DFT results

r2SCAN gives Ti6C4Sb [Cmcm] an antimony 5p occupation number per atom of 3.7 and an occupied Sb 5p band center relative to the Fermi level of -4.06 eV.

r2SCAN predicts that CoNiBa₂N₂ [Pmmm] has a normalized volume derivative of the magnetic moment, (V/M)(dM/dV) of 0.84 and a hydrostatic bulk modulus of 91.1 GPa.